Simulation summary

formula & space group & method & electronic DOS at the Fermi energy [per eV per atom] \\
\hline
orthorhombic CuInPoSe & #24 & r2SCAN+rVV10 & 0.004 \\
orthorhombic Cu$_{3}$La$_{2}$Zn & #69 & r2SCAN & 0.60 \\
Sc2SbS & R3m & r2SCAN & 0.56 \\
hexagonal Co$_{3}$IrNb$_{2}$ & #194 & r2SCAN & 1.20 \\
rhombohedral Al$_{2}$Ga$_{2}$Ni$_{3}$ & #166 & r2SCAN & 0.39 \\
hexagonal TiVZn$_{6}$ & #187 & r2SCAN & 0.48 \\
orthorhombic B$_{3}$Mo$_{3}$Pt & #63 & r2SCAN & 0.36 \\
Ti2NbZn6 & P6/mmm & r2SCAN & 0.56 \\
trigonal AuSbTe & #156 & r2SCAN+rVV10 & 0.37 \\
orthorhombic PtSc$_{3}$Zn & #63 & r2SCAN & 0.64 \\
tetragonal Ga$_{5}$InPd & #123 & r2SCAN & 0.41 \\
monoclinic GaMg$_{2}$Pd$_{8}$ & #12 & r2SCAN & 0.30 \\
Sr2In7Ge & P-4m2 & r2SCAN & 0.21 \\
tetragonal N$_{4}$NbZr$_{4}$ & #87 & r2SCAN & 0.33 \\
CaY3Te4 & Cmmm & r2SCAN+rVV10 & 0.51 \\
HfTiFe & Imma & r2SCAN & 0.47 \\